First-principles data

D022 TaAl₃ was studied in PBEsol (remark: doubtful: differences from other cells or methods may come from unequal k-meshes, smearings or other settings), where its lowest optical phonon at the zone centre (negative if imaginary) equals 162.7 cm⁻¹.
Within PBE, Li₁₈Sn₅Si₃ (P3m1) is found to have an energy of formation of -0.31 eV per atom.
InGaPAs (R3m) was studied in B3LYP, where its calculated band gap equals 1.07 eV.
Within PET-OMAD-S (machine-learned potential), WTiO₄ (Cmmm) (+0.75% uniaxial strain parallel to [001]) is found to have an energy relative to the unstrained cell of 0.544 meV/atom and a uniaxial stress, positive in tension of 2.125 GPa.
Within PBEsol, NaLaAg₂Zn₂ (Cm) (-0.8% uniaxial strain parallel to [010]) is found to have a lattice constant a of 10.43 Å, a lattice constant b of 4.626 Å, a lattice constant c of 7.249 Å, a density of 6.627 g/cm³, a mean distance to the nearest neighbour of 2.772 Å and a shortest distance from La to its first shell of neighbours of 3.089 Å.
KCaWNbO₆ (F-43m) was studied in PET-OMAD-S (machine-learned potential), where its volume equals 12.4 Å³ per atom.
PtAu (Pm-3m) was studied in r²SCAN, where its bulk modulus equals 204 GPa.
TlGaPAs (Pmm2) was studied in PBE, where its energy of formation equals -0.09 eV per atom.
Cd₈S₃Se₃Te₂ (P4mm) was studied in LDA, where its density of states within about 0.4 eV of the Fermi level equals 0.197 states/eV per atom.
Rb₂CsScF₆ (I4/m) (+1.2% (110) biaxial strain) was studied in LDA (remark: doubtful), where its hole mass (harmonic mean over directions) equals 2.551 m_e.
Within PBEsol, Mo₂SSe₂Te (P-3m1) is found to have a calculated smallest direct gap of 0.674 eV.
NiGaZn₂ (P4/mmm) (+1% (001) biaxial strain) was studied in PBE, where its volume equals 14.5 Å³ per atom.
hexagonal close-packed Pt was studied in PBE, where its mean Fermi velocity equals 3.635 10⁵ m/s and its energy relative to the fcc structure equals 55.32 meV/atom.
Within SevenNet-0+D3(BJ) (machine-learned potential), Mo₄Se₅Te₃ (Pm) is found to have a volume of 22.0 Å³ per atom.
Sc₂YInO₆ (R3) (+1.5% (0001) biaxial strain) was studied in GW (G0W0@PBE), where its calculated band gap equals 4.83 eV.
Within PBEsol, SiGe (R3m) (biaxially strained by +1% in the (0001) plane, cell otherwise fixed) is found to have an energy relative to the unstrained cell of 2.691 meV/atom and a mean in-plane stress, positive in tension of 1.983 GPa.
Within PBEsol, NbGaC₂ (P-3m1) (using the NbSiC₂ cell parameters) is found to have a mean distance to the nearest neighbour of 2.016 Å and a mean distance from the Ga site to its 5 nearest neighbours of 2.124 Å.
Pb₃ZrSn₂O₉ (Pmm2) was studied in vdW-DF (remark: doubtful: it includes the strain energy of another functional's geometry), where its energy of formation equals -1.83 eV per atom.
Within MACE-MPA-0 (machine-learned potential), InAl₆P₂Sb₅ (R3m) is found to have an elastic constant C44 of 21.68 GPa, a Poisson's ratio (Hill average) of 0.316, a Vickers hardness (empirical estimate) of 3.679 GPa, a longitudinal speed of sound in a polycrystal of 4.724 km/s, a transverse speed of sound in a polycrystal of 2.450 km/s and an elastic Debye temperature of 269.9 K.
Within r²SCAN, Cd₂Zn₃S₄Se (R3m) (at 1 GPa) is found to have a lattice constant a of 3.954 Å, a lattice constant c of 49.06 Å, a density of 4.710 g/cm³, a mean distance to the nearest neighbour of 2.395 Å, a shortest distance from Cd to its first shell of neighbours of 2.492 Å and a longest distance from Cd to its first shell of neighbours of 2.524 Å.
In₃Ga (Cmmm) (at 4 GPa) was studied in r²SCAN (remark: doubtful), where its mean Fermi velocity equals 11.64 10⁵ m/s.
Within PBEsol, MoFeCuIn (P4mm) is found to have a density of states within about 0.2 eV of the Fermi level of 0.799 states/eV per atom, a mean Fermi velocity of 2.940 10⁵ m/s, a spin polarisation near the Fermi level of -10.41 % and a largest spin moment on one atom of 2.156 μB.
Within PBEsol, a sheet of PtS (remark: without LO-TO splitting) is found to have a top optical phonon of 329 cm⁻¹.
Within SevenNet-l3i5 (machine-learned potential), Ag₂PdSn (Pm) is found to have a lowest optical phonon at the zone centre (negative if imaginary) of 44.65 cm⁻¹.
Ti₃VS₅Se₃ (P3m1) (using the Mo₃VS₅Se₃ cell parameters) was studied in PBE, where its net moment equals 0.07 μB per atom.
Within PBEsol, Sr₂ZnTeO₆ (C2/m) (remark: doubtful) is found to have a hole mass (harmonic mean over directions) of 1.203 m_e.
Within PBE0@PBE, In₃GaSe₄ (P3m1) (-0.5% uniaxial strain parallel to [0001]) is found to have a calculated band gap of 1.59 eV.
Within r²SCAN, an atomically thin sheet of GaSe (isotropic in-plane strain of +0.75%) (remark: without LO-TO splitting) is found to have a top optical phonon of 305 cm⁻¹.
HfZrGe₂O₈ (Pmmm) was studied in PBE, where its lattice constant a equals 3.092 Å, its lattice constant b equals 6.668 Å, its lattice constant c equals 6.716 Å, its density equals 6.512 g/cm³ and its mean distance to the nearest neighbour equals 1.989 Å.
Within PBEsol, LiAlPCl (P6₃mc) is found to have a density of states within about 0.2 eV of the Fermi level of 0.412 states/eV per atom.
Within PET-OMat-S+D3(BJ) (machine-learned potential), In₂TeSe (R3m) is found to have a shear modulus (Hill average) of 14.33 GPa, a Young's modulus (Hill average) of 36.25 GPa, an elastic constant C11 of 56.28 GPa, an elastic constant C12 of 20.32 GPa, an elastic constant C13 of 12.27 GPa and an elastic constant C33 of 36.57 GPa.
Ti₂VCN₂ (C2/m) (-0.5% (100) biaxial strain) was studied in PBEsol, where its longest distance from Ti to its first shell of neighbours equals 2.112 Å and its strain normal to the (100) plane equals 0.328 %.